{"formula": "ordered PbSnSTe₀.₅Se₀.₅", "sg": "Pc", "case": "2/2 superlattice", "xc": "DFT (PBEsol)", "average bond length from Te to its 6 closest atoms [Å]": 3.128, "average bond length from Se to its 6 closest atoms [Å]": 3.035}